{"formula": "H-covered Si(001)-2×1", "case": "reaction SnH4(g) + H* → SnH3* + H2(g) (exchange with a surface group; the two bonds swap partners) at a surface Ge atom next to Si, 2.36 nm² cell", "xc": "transition-state theory on HSE06-D3(BJ)//r²SCAN+rVV10", "remark": "not checked against measurements", "lg(k/s⁻¹), adsorbed state → TS, at 800 °C": 3.8}
{"formula": "SiO2 (amorphous, Si-CH3 coverage 4.1 nm⁻²)", "case": "etch step (*O)3Si(CH3) + HF(g) + H2O(g) → (*O)3SiF + CH4(g) + H2O(g) (HF replacing CH3, with H2O as the proton's relay), scission of the 1.84 Å bond at the Si with starting bonds Si-O 1.61, 1.64, 1.66 Å and Si-C 1.84 Å, in-plane cell area 1.45 nm²", "xc": "transition-state theory on HSE06-D3(BJ)//r²SCAN+rVV10 with a CCSD(T) cluster correction", "remark": "r2SCAN+rVV10 missed its lab check on barriers; a lower path may exist; may include the release of crowding strain; one patch of a glass that a learned potential made; one site of one small amorphous model", "log₁₀[k(25 °C)/s⁻¹] for reaction from the adsorbed complex": -32.3, "log₁₀[k(250 °C)/s⁻¹] for reaction from the adsorbed complex": -13.5, "log₁₀[k(600 °C)/s⁻¹] for reaction from the adsorbed complex": -3.6}
{"formula": "Si(100)-(2×1):H, one H per surface dimer atom", "case": "reaction Si-H* + MoOCl4 → Si-MoOCl3* + HCl (ligand exchange on a hydrogen-ended surface), lateral cell area of 1.18 nm²", "xc": "transition-state theory on rev-vdW-DF2//r²SCAN+rVV10", "remark": "not checked against measurements; a higher saddle may lie on the way; a more strongly bound state lies off this path; the path was followed in a higher electronic state", "lg(k/s⁻¹), adsorbed state → TS, at 100 °C": -1.1, "lg(k/s⁻¹), adsorbed state → TS, at 200 °C": 1.7, "lg(k/s⁻¹), adsorbed state → TS, at 300 °C": 3.6, "lg(k/s⁻¹), adsorbed state → TS, at 400 °C": 4.9}
{"formula": "clean GaN(0001) with N adatoms", "case": "reaction 2 N (adatoms) → N2(g) (desorption of a group V dimer) at two adatoms in neighbouring hollows (bare N and bare N), not counting the cost of moving one adatom there from the 2×2 pattern, 1.05 nm² cell", "xc": "transition-state theory on r²SCAN+rVV10", "remark": "not checked against measurements; a spin crossing wasn't calculated; its electronic state is in doubt", "log10 of the rate constant in s⁻¹ at 700 °C": 0.3, "log10 of the rate constant in s⁻¹ at 900 °C": 2.6, "log10 of the rate constant in s⁻¹ at 1100 °C": 4.2}